When the reaction MoCl4* + Al* → MoCl3* + AlCl* on the Mo(321) surface is calculated with harmonic transition-state theory on rev-vdW-DF2 (remark: this method missed its lab check on barriers; the barrier may be too low, as DFT didn't follow the whole path; a reactant or product has no intact minimum), the log10 of the forward rate constant in site⁻¹ s⁻¹ at 200 °C and unit coverages is 5.2, the log10 of the forward rate constant in site⁻¹ s⁻¹ at 300 °C and unit coverages is 6.6 and the log10 of the forward rate constant in site⁻¹ s⁻¹ at 400 °C and unit coverages is 7.5.

We ran harmonic transition-state theory on rev-vdW-DF2 on the reaction CH2CHCHCH2* + O* → CH2CHCHCH* + OH* on the Ru(10-11) surface (remark: this method missed its lab check on barriers) and found that its log10 of the forward rate constant in site⁻¹ s⁻¹ at 200 °C and unit coverages is 0.2, its log10 of the forward rate constant in site⁻¹ s⁻¹ at 300 °C and unit coverages is 2.5, its log10 of the forward rate constant in site⁻¹ s⁻¹ at 400 °C and unit coverages is 4.2 and its log10(k_rev/s⁻¹) at 300 °C, per site at unit coverages is 4.4.

When *SiCl(CH3)2 → *Si(CH3)2 + *Cl over W(110) is calculated with harmonic transition-state theory on rev-vdW-DF2 (remark: this method missed its lab check on barriers), the log10 of the forward rate constant in s⁻¹ at 200 °C is 12.2, the log10 of the forward rate constant in s⁻¹ at 300 °C is 12.3, the log10 of the forward rate constant in s⁻¹ at 400 °C is 12.3 and the log10(k_rev/s⁻¹) at 300 °C, per site at unit coverages is 5.7.

When the reaction cyclo[CCHCHCHCH]* → cyclo[CCCHCHCH]* + H* on Si-terminated NbSi2(10-12) is calculated with harmonic transition-state theory on r2SCAN+rVV10//rev-vdW-DF2 (remark: the same calculation in rev-vdW-DF2 missed its lab check on barriers; the surface itself rearranges), the log10 of the forward rate constant in s⁻¹ at 200 °C is 2.6, the log10 of the forward rate constant in s⁻¹ at 300 °C is 4.5, the log10 of the forward rate constant in s⁻¹ at 400 °C is 5.8 and the log10(k_rev/s⁻¹) at 300 °C, per site at unit coverages is -0.7.

When *CH3CCH → *CH3CC + *H on RuAl(100) (Al-terminated) is calculated with harmonic transition-state theory on RPBE//rev-vdW-DF2 (remark: the program warned about an electronic state), the log10 of the forward rate constant in s⁻¹ at 200 °C is 2.3, the log10 of the forward rate constant in s⁻¹ at 300 °C is 4.2 and the log10 of the forward rate constant in s⁻¹ at 400 °C is 5.6.

We ran harmonic transition-state theory on optB88-vdW//rev-vdW-DF2 on the reaction Al(CH3CH(CH2)CH3)* + H* → Al* + CH3CH(CH3)CH3* on Al-terminated Al3Ta(110) (remark: the same calculation in rev-vdW-DF2 missed its lab check on barriers; a lower minimum lies just before the saddle) and found that its log10 of the forward rate constant in site⁻¹ s⁻¹ at 200 °C and unit coverages is -1.5, its log10 of the forward rate constant in site⁻¹ s⁻¹ at 300 °C and unit coverages is 1.1 and its log10 of the forward rate constant in site⁻¹ s⁻¹ at 400 °C and unit coverages is 2.8.

When the reaction Ti(CH3CH(CH3)OH)(CH3CH(CH3)O)3(NH)* → Ti(CH3CH(CH3)O)3(NH)* + CH3CH(CH3)OH* on N/Ti-terminated TiN(100) is calculated with harmonic transition-state theory on rev-vdW-DF2 (remark: this method missed its lab check on barriers), the log10 of the forward rate constant in s⁻¹ at 200 °C is 8.7, the log10 of the forward rate constant in s⁻¹ at 300 °C is 9.5, the log10 of the forward rate constant in s⁻¹ at 400 °C is 10.0 and the log10(k_rev/s⁻¹) at 300 °C, per site at unit coverages is 7.7.

When the reaction SiHI2* → SiI2* + H* on Si-terminated MnP-type RhSi(011) (axes b < a < c) is calculated with harmonic transition-state theory on RPBE//rev-vdW-DF2, the log10 of the forward rate constant in s⁻¹ at 200 °C is 10.2, the log10 of the forward rate constant in s⁻¹ at 300 °C is 10.7, the log10 of the forward rate constant in s⁻¹ at 400 °C is 11.2 and the log10(k_rev/s⁻¹) at 300 °C, per site at unit coverages is 9.1.

We ran harmonic transition-state theory on r2SCAN+rVV10//rev-vdW-DF2 on the CH2NC* fragmentation step giving CH2* + CN* on an IrAl(110) slab with an Al/Ir mixed termination (remark: the same calculation in rev-vdW-DF2 missed its lab check on barriers) and found that its log10 of the forward rate constant in s⁻¹ at 200 °C is 9.0, its log10 of the forward rate constant in s⁻¹ at 300 °C is 9.8, its log10 of the forward rate constant in s⁻¹ at 400 °C is 10.3 and its log10(k_rev/s⁻¹) at 300 °C, per site at unit coverages is 9.2.

We ran harmonic transition-state theory on optB88-vdW//rev-vdW-DF2 on *CH3NHCH → *CH3NHC + *H over Rh(111) (remark: the same calculation in rev-vdW-DF2 missed its lab check on barriers) and found that its log10 of the forward rate constant in s⁻¹ at 200 °C is 8.9, its log10 of the forward rate constant in s⁻¹ at 300 °C is 9.8, its log10 of the forward rate constant in s⁻¹ at 400 °C is 10.4 and its log10(k_rev/s⁻¹) at 300 °C, per site at unit coverages is 3.7.

We ran harmonic transition-state theory on rev-vdW-DF2 on the dissociation step *B2 → 2 *B on the (110) facet of NiAl terminated by both Al and Ni (remark: this method missed its lab check on barriers; the surface itself rearranges; the saddle has no imaginary mode on a rigid slab) and found that its log10 of the forward rate constant in s⁻¹ at 200 °C is 2.2, its log10 of the forward rate constant in s⁻¹ at 300 °C is 4.1 and its log10 of the forward rate constant in s⁻¹ at 400 °C is 5.4.

When CHCCHCHC* → CHCCH* + CHC* on Cu(111) is calculated with harmonic transition-state theory on rev-vdW-DF2 (remark: this method missed its lab check on barriers), the log10 of the forward rate constant in s⁻¹ at 200 °C is -3.5, the log10 of the forward rate constant in s⁻¹ at 300 °C is -0.4, the log10 of the forward rate constant in s⁻¹ at 400 °C is 1.8 and the log10(k_rev/s⁻¹) at 300 °C, per site at unit coverages is 7.4.